{"compound": "Mg₂TiGeO₆", "space_group": "C2/m", "method": "rigid-ion Morse (force field)", "atomic volume [A^3/atom]": 10}
{"compound": "In₃Al₂As₂P₃", "space_group": "Imm2", "method": "DFT (PBEsol)", "enthalpy of formation [eV per atom]": -0.3}
{"compound": "Sc₂O₂S", "space_group": "P3̄m1", "method": "DFT-LDA", "hole conductivity effective mass (directional harmonic mean) [mₑ]": 0.682}
{"compound": "WAl₅", "space_group": "P6₃22", "method": "PBEsol+SOC", "electronic density of states near the Fermi level (within about 0.4 eV) [states/eV per atom]": 0.188}
{"compound": "Na₂TlSbSe₄", "space_group": "I4̄2m", "system": "with the lattice vectors of Na₂TlPSe₄", "method": "HSE06 hybrid DFT", "theoretical bandgap energy [eV]": 2.5}
{"compound": "Hf₂SnGeO₈", "space_group": "Cmmm", "method": "GW (G0W0 from r2SCAN)", "theoretical smallest direct gap [eV]": 3.953}
{"compound": "CsI₂", "space_group": "C2/m", "system": "shear strain of +2.25% between the [010] and [100] directions", "method": "r2SCAN meta-GGA", "total (electronic + ionic) dielectric constant": 11}
{"compound": "Ga₄NP₃", "space_group": "Amm2", "method": "r2SCAN meta-GGA", "lowest Γ-point phonon frequency excluding acoustic modes (imaginary reported as negative) [cm^-1]": 79.40}
{"compound": "wurtzite MgO", "method": "PET-OMAD-S (machine-learned potential)", "directionally averaged lattice thermal conductivity κ_L at room temperature [W/(m·K)]": 85.56, "phonon thermal conductivity perpendicular to the c-axis at room temperature [W/(m·K)]": 79.14, "κ_L along the c axis at room temperature [W/(m·K)]": 98.40, "average lattice thermal conductivity of the isotopically pure crystal at room temperature [W/(m·K)]": 93.39, "measured": "MgO (Fm-3m): thermal conductivity = 40 W/(m K) (ceramic, 298 K, approximate typical value, dense, fine-grained), thermal conductivity = 36 W/(m K) (approximate value); MgO (magnesia, Fm-3m): thermal conductivity = 37 W/(m K) (298 K)"}
{"compound": "Ti3RuCN3", "space_group": "P4mm", "method": "optB88-vdW", "electronic density of states near the Fermi level (within about 0.2 eV) [states/eV per atom]": 0.460}
{"compound": "Hf3MnO", "space_group": "Pm-3m", "method": "r2SCAN meta-GGA", "lowest Γ-point phonon frequency excluding acoustic modes (imaginary reported as negative) [cm^-1]": 111.7}
{"compound": "NiPt2Cu", "space_group": "Pmmm", "method": "HSE06 hybrid DFT", "electronic density of states near the Fermi level (within about 0.2 eV) [states/eV per atom]": 0.355, "spin polarization ratio near the Fermi energy [%]": -22.60, "maximum local spin moment [μB]": 1.370}